DFT results

Cu2InGaO4 (#164), +2.4% (10-10) biaxial strain by r2SCAN+rVV10 -> strain-induced change in total energy 13.86 meV atom⁻¹, mean in-plane stress σ∥ (positive = tensile) 7.376 GPa
In4Ga3P6As (#8) by hybrid DFT (HSE06) -> calculated bandgap 1.59 eV
Sn4CSi3 (#25) by DFT-PBE -> volume per atom 24.6 Å³/atom
VHfSi2 (Pmmm), on the lattice of VTiSi2 by DFT-PBE -> average DOS within approximately ±0.2 eV of the Fermi level 0.644 states/eV per atom, mean Fermi speed 4.233 10⁵ m/s
W3Mo2 (#69), -1% (001) biaxial strain by PET-OMat-S (machine-learned potential) -> volume per atom 15.8 Å³/atom
SrPd (Cmcm) by DFT (r2SCAN) (remark: doubtful) -> average DOS within approximately ±0.2 eV of the Fermi level 0.231 states/eV per atom
Ni4SiGe3 (Pmn21), +3% uniaxial strain along [001] by DFT (r2SCAN) -> longest Si bond length in the first coordination shell 2.431 angstrom, average lateral strain -1.056 %
Tl6VNbO8 (#38), (001) plane strained biaxially by +1.6%, remaining dimensions unchanged by DFT-PBE -> average nearest-neighbor distance ⟨dNN⟩ 2.094 angstrom, minimum first-shell distance around Tl 2.484 angstrom, longest Tl bond length in the first coordination shell 2.944 angstrom
Ni2Al (#164), uniaxial ε_[11-20] = +4.5%, ε⊥ = 0 by DFT (r2SCAN) -> average DOS within approximately ±0.2 eV of the Fermi level 0.616 states/eV per atom, strain-induced change in total energy 22.19 meV atom⁻¹, uniaxial stress (+ tensile, − compressive) 13.28 GPa
Li4FeF7 (#216) by DFT (r2SCAN) -> net magnetization 0.00 μB/atom
Na2TaNbO6 (#148) by MACE-MPA-0 (machine-learned potential) -> Hill-averaged shear modulus GH 52.51 GPa, polycrystalline Young's modulus (Hill) 139.3 GPa, elastic stiffness coefficient c11 252.2 GPa, elastic stiffness coefficient c12 68.05 GPa, elastic stiffness coefficient c13 81.51 GPa, elastic stiffness coefficient c33 236.2 GPa
Nb3W2Mo (P3m1), +0.8% uniaxial strain along [11-20] by optB88-vdW -> average DOS within approximately ±0.2 eV of the Fermi level 0.614 states/eV per atom, strain-induced change in total energy 0.661 meV atom⁻¹, uniaxial stress (+ tensile, − compressive) 1.504 GPa
CaCl2 (P42/mnm), at 1.5 GPa by DFT (r2SCAN) -> hole effective mass mh* harmonically averaged over directions 2.014 m0
LiCo3O6 (#12), -1% (001) biaxial strain by DFT-PBEsol -> longest Li bond length in the first coordination shell 2.165 angstrom, lattice strain Δd/d0 of the (001) planes 0.693 %
MgBe2P2 (P-3m1) by DFT-PBEsol -> lowest optical-branch frequency at the BZ center (negative for an imaginary mode) 161.8 cm⁻¹, ⟨ε∞⟩ 9.750, static refractive index n(0) averaged over directions 3.122, birefringence (ne − no) 0.046
TaVO5 (#62), (001) plane strained biaxially by -3.6%, remaining dimensions unchanged by hybrid DFT (HSE06) -> calculated bandgap 3.52 eV